When ZrVN2 in R-3m is calculated with PBEsol, the D(E) averaged from about 0.2 eV below to about 0.2 eV above E_F is 0.479 states/eV per atom and the average v_F is 4.555 10⁵ m/s. We ran revTPSS on NbN (niobium(III) nitride) in P6₃mc and found that its D(E) averaged from about 0.2 eV below to about 0.2 eV above E_F is 0.279 states/eV per atom and its average v_F is 2.924 10⁵ m/s. We ran r2SCAN+rVV10 on ZrMoN₂ in P3̄m1 and found that its D(E) averaged from about 0.2 eV below to about 0.2 eV above E_F is 0.302 states/eV per atom and its average v_F is 3.679 10⁵ m/s. We ran PBEsol on YNiC₂ in Amm2 (under biaxial strain of -3% in the (001) plane) and found that its D(E) averaged from about 0.2 eV below to about 0.2 eV above E_F is 0.368 states/eV per atom, its average v_F is 3.286 10⁵ m/s, its elastic strain energy is 21.04 meV per atom and its average in-plane stress (tensile positive) is -9.796 GPa. When a two-dimensional (2D) nanosheet of FeNiO₄ is calculated with PBE, the D(E) averaged from about 0.2 eV below to about 0.2 eV above E_F is 0.358 states/eV per atom, the spin polarisation in the vicinity of the Fermi level is -99.97 % and the maximum site-projected spin moment is 1.928 μB. When phi-AgIn2 in I4/mcm (+3.6% biaxial strain in the (100) plane) is calculated with PBE, the D(E) averaged from about 0.2 eV below to about 0.2 eV above E_F is 0.399 states/eV per atom and the average in-plane stress (tensile positive) is 1.783 GPa. When Ge₂Al₂Te₅ in P3̄m1 (external pressure of 2 GPa) is calculated with rev-vdW-DF2 (remark: doubtful), the D(E) averaged from about 0.2 eV below to about 0.2 eV above E_F is 0.139 states/eV per atom. When Li₂NiAlO₄ in C2/m is calculated with PBE, the D(E) averaged from about 0.2 eV below to about 0.2 eV above E_F is 0.245 states/eV per atom, the spin polarisation in the vicinity of the Fermi level is 99.99 % and the maximum site-projected spin moment is 0.764 μB. When ordered Zr₀.₅Ti₀.₅Sn in Pmn2₁ (under biaxial strain of -2.25% in the (010) plane) is calculated with LDA (remark: doubtful), the D(E) averaged from about 0.2 eV below to about 0.2 eV above E_F is 0.378 states/eV per atom. When PdNi₃GeSi₃ in Pm (+2% equibiaxial strain in (100), other strain components zero) is calculated with WC, the D(E) averaged from about 0.2 eV below to about 0.2 eV above E_F is 0.310 states/eV per atom. We ran PBEsol on MnRuP2 in P21/m (-1.5% biaxial strain in the (100) plane) and found that its D(E) averaged from about 0.2 eV below to about 0.2 eV above E_F is 0.485 states/eV per atom, its elastic strain energy is 7.208 meV per atom and its average in-plane stress (tensile positive) is -6.516 GPa. We ran PBEsol on ordered Mn₂Ga₀.₅Al₀.₅C in P6̄m2 and found that its D(E) averaged from about 0.2 eV below to about 0.2 eV above E_F is 0.621 states/eV per atom, its spin polarisation in the vicinity of the Fermi level is -19.74 % and its maximum site-projected spin moment is 1.680 μB.